rhombohedral Bi2CdTiO6 (space group R3, #146) | the study of doping limits (r2SCAN, against HSE06's band edges) | n-type Fermi-level pinning position below the conduction band edge: 1.59 eV | p-type dopability limit above the valence band edge: 1.45 eV
tetragonal silver gallium disulfide | the study of doping limits (r2SCAN, against HSE06's band edges) | n-type Fermi-level pinning position below the conduction band edge: 0.62 eV | p-type dopability limit above the valence band edge: -0.15 eV
orthorhombic BaSm2O4 (space group Pnma, #62) | the study of doping limits (r2SCAN, against HSE06's band edges) | n-type Fermi-level pinning position below the conduction band edge: -0.05 eV | p-type dopability limit above the valence band edge: 0.71 eV
monoclinic Mg2Cd2Te3Se (space group C2, #5) | the study of doping limits (r2SCAN+rVV10, against HSE06's band edges) | n-type Fermi-level pinning position below the conduction band edge: -0.121 eV | p-type dopability limit above the valence band edge: 0.18 eV
tetragonal Rb2TeCl4 (space group I4/mmm, #139) | the study of doping limits (r2SCAN+rVV10, against HSE06's band edges) | n-type Fermi-level pinning position below the conduction band edge: 1.45 eV | p-type dopability limit above the valence band edge: 0.16 eV
chalcopyrite BeSnAs2 | the study of doping limits (r2SCAN, against HSE06's band edges) | n-type Fermi-level pinning position below the conduction band edge: 0.08 eV | p-type dopability limit above the valence band edge: -0.36 eV | minimum of the electron and hole doping limits: -0.36 eV
chalcopyrite BeSnP2 | the study of doping limits (r2SCAN, against HSE06's band edges) | n-type Fermi-level pinning position below the conduction band edge: -0.05 eV | p-type dopability limit above the valence band edge: -0.10 eV | minimum of the electron and hole doping limits: -0.10 eV
Sc2ZrO5 (space group Pnma) | the study of doping limits (r2SCAN, against HSE06's band edges) | n-type Fermi-level pinning position below the conduction band edge: 1.66 eV | p-type dopability limit above the valence band edge: 2.25 eV
Na2In2SiS6 (space group Cc) | the study of doping limits (r2SCAN, against HSE06's band edges) | n-type Fermi-level pinning position below the conduction band edge: 0.39 eV | p-type dopability limit above the valence band edge: 1.01 eV
tetragonal Na2BaSnS4 (space group I-42m, #121) | the study of doping limits (r2SCAN, against HSE06's band edges) | n-type Fermi-level pinning position below the conduction band edge: 0.90 eV
monoclinic Sr2(O2)F2 (space group C2/m, #12) | the study of doping limits (r2SCAN, against HSE06's band edges) | n-type Fermi-level pinning position below the conduction band edge: 3.34 eV | p-type dopability limit above the valence band edge: 0.17 eV
monoclinic SnGeTe2 (space group Pm, #6) | the study of doping limits (r2SCAN+rVV10, against HSE06's band edges) | n-type Fermi-level pinning position below the conduction band edge: 0.57 eV | p-type dopability limit above the valence band edge: -0.74 eV
orthorhombic Li2Ba4Cd3P6 (space group Cmcm, #63) | the study of doping limits (r2SCAN, against HSE06's band edges) | n-type Fermi-level pinning position below the conduction band edge: 0.344 eV | p-type dopability limit above the valence band edge: 0.03 eV
ZnInAsSe (space group Pmn21) | the study of doping limits (r2SCAN, against HSE06's band edges) | n-type Fermi-level pinning position below the conduction band edge: -0.26 eV | minimum of the electron and hole doping limits: -0.26 eV
cubic MgZn3S4 (space group P-43m, #215) | the study of doping limits (r2SCAN+rVV10, against HSE06's band edges) | n-type Fermi-level pinning position below the conduction band edge: 0.20 eV | p-type dopability limit above the valence band edge: -0.09 eV | minimum of the electron and hole doping limits: -0.09 eV
rhombohedral Ba2PrSbO6 (space group R-3, #148) | the study of doping limits (r2SCAN, against HSE06's band edges) | n-type Fermi-level pinning position below the conduction band edge: 1.67 eV | p-type dopability limit above the valence band edge: 1.05 eV